Calculated properties

boron nitride, 2D form, bilayer, 0° twist, N atop N; DFT (LDA); ionization energy: 5.97 eV